## In in Im-3m, no. 229
PBEsol results
mass density: 7.402 g/cc
average nearest-neighbor distance: 3.222 Å
cell length a: 3.721 Å
average In-site bond length (8 nearest neighbors): 3.222 Å
experiment: In (distorted ccp, I4/mmm): density = 7.31 g/cm³

## Au3Ag2 in P-3m1, no. 164
PBEsol results
mass density: 14.01 g/cc
average nearest-neighbor distance: 2.702 Å
cell length a: 4.481 Å
c-axis lattice parameter: 5.499 Å
average Ag-site bond length (11 nearest neighbors): 2.978 Å

## Y3GaN4 in R-3m, no. 166
LDA results
mass density: 6.383 g/cc
average nearest-neighbor distance: 2.319 Å
cell length a: 3.339 Å
c-axis lattice parameter: 31.72 Å
average Ga-site bond length (6 nearest neighbors): 2.235 Å

## WVN2 in P4/mmm, no. 123
PBEsol results
mass density: 11.66 g/cc
average nearest-neighbor distance: 2.098 Å
cell length a: 2.986 Å
c-axis lattice parameter: 4.197 Å
average W-site bond length (6 nearest neighbors): 2.107 Å

## BiNbSi2 in P63mc, no. 186
r2SCAN+D3(BJ) results
mass density: 5.642 g/cc
average nearest-neighbor distance: 2.544 Å
cell length a: 3.990 Å
c-axis lattice parameter: 15.29 Å
average distance from the Si site to its first coordination shell: 2.577 Å

## ZnV2Se4 in Fd-3m
PBE results
mass density: 5.342 g/cc
average nearest-neighbor distance: 2.491 Å
cell length a: 10.63 Å
average V-site bond length (6 nearest neighbors): 2.570 Å

## SiPb in I-4m2, no. 119
PBEsol results
mass density: 8.339 g/cc
average nearest-neighbor distance: 2.861 Å
cell length a: 5.509 Å
c-axis lattice parameter: 3.087 Å
average Pb-site bond length (6 nearest neighbors): 2.936 Å

## YBO3 in Pm-3m, no. 221
PBEsol results
mass density: 6.001 g/cc
average nearest-neighbor distance: 1.865 Å
cell length a: 3.445 Å
average B-site bond length (6 nearest neighbors): 1.722 Å